PET-MAD-S 1.6 (machine-learned potential) run on wurtzite zinc polonide finished: elastic-constant Debye temperature T_D = 168.8 K
GGA-PBEsol run on Pd4AuCuSn2 (Pmmm, No. 47) finished: elastic-constant Debye temperature T_D = 232.2 K